Computed values

- Pt9Al in P-62m: DFT-r2SCAN magnetization M 0.00 μB/atom
- cubic Ag₂Pd₂O₇ in Fd3̄m: DFT-r2SCAN magnetization M 0.11 μB/atom
- Nb3Hg2B4 in P-3m1: DFT-r2SCAN magnetization M 0.00 μB/atom
- trigonal Ti₁₀C₉Sb₂ in P3̄m1: DFT-r2SCAN magnetization M 0.00 μB/atom
- AgO in P21/c: DFT-r2SCAN magnetization M 0.00 μB/atom
- monoclinic La₂PbSb₃Se₂ in C2/m: r2SCAN+rVV10 magnetization M 0.00 μB/atom
- hexagonal TaMo₄ReS₁₂ in P6̄: r2SCAN+rVV10 magnetization M 0.00 μB/atom
- Sc5Si6 in Cmmm: DFT-r2SCAN magnetization M 0.00 μB/atom
- monoclinic P₄O₆S in P2₁/c: r2SCAN+rVV10 magnetization M 0.00 μB/atom
- cubic Ca₁₅ZnO₁₆ in F4̄3m: r2SCAN0 magnetization M 0.00 μB/atom
- cubic cesium oxide in Fd3̄m: r2SCAN+rVV10 magnetization M 0.00 μB/atom
- monoclinic Ba₂NdBiO₆ in P2₁/c: DFT-r2SCAN (remark: 4f moments left out) magnetization M 0.00 μB/atom
- monoclinic RbTaNb₂O₈ in P2/c: DFT-r2SCAN magnetization M 0.00 μB/atom
- tetragonal Ta₂FeCo₅B₂ in P4/mbm: DFT-r2SCAN magnetization M 0.88 μB/atom
- tetragonal LiYAlPN₄ in I4̄: DFT-r2SCAN magnetization M 0.00 μB/atom
- rhombohedral Zr₆Au₃C₄ in R3̄m: DFT-r2SCAN magnetization M 0.00 μB/atom
- monoclinic RbInTe₂ in C2/c: r2SCAN+rVV10 magnetization M 0.00 μB/atom
- monoclinic TlSr₅Zn₁₂O₁₈ in Pm: HSEsol magnetization M 0.00 μB/atom
- B2 ScRu in Pm-3m: DFT-r2SCAN magnetization M 0.00 μB/atom
- Al4SiC4 in P63mc: DFT-HSE06 magnetization M 0.00 μB/atom
- ScZrW3C5 in Pmn21: DFT-r2SCAN magnetization M 0.00 μB/atom
- Mn3GeC in Pm-3m: DFT-r2SCAN magnetization M 0.00 μB/atom
- monoclinic Co₃Ir in P2/c: DFT-r2SCAN magnetization M 1.49 μB/atom
- tetragonal Cd₁₀P₂O₄S₉F₄ in P4̄: r2SCAN+rVV10 magnetization M 0.00 μB/atom
- tetragonal ordered In₀.₅Ga₀.₅N in P4̄: DFT-r2SCAN magnetization M 0.00 μB/atom
- tetragonal KRh₄Zn₂As₂ in P4/mmm: DFT-r2SCAN magnetization M 0.00 μB/atom
- orthorhombic Ni₂Pd₆CuAu₃Al₆ in Amm2: DFT-r2SCAN magnetization M 0.00 μB/atom
- orthorhombic Mg₃WN₄ in Pnma: r2SCAN+rVV10 magnetization M 0.00 μB/atom
- C-type scandium oxide: DFT-r2SCAN magnetization M 0.00 μB/atom
- orthorhombic Mo₁₉Si₅B₁₆ in Pmm2: DFT-r2SCAN magnetization M 0.00 μB/atom
- cubic ordered TlBr₀.₂₅Cl₀.₇₅ in Im3̄m: r2SCAN+rVV10 magnetization M 0.00 μB/atom
- orthorhombic Ca₄SnAs₄ in P2₁2₁2₁: DFT-r2SCAN magnetization M 0.00 μB/atom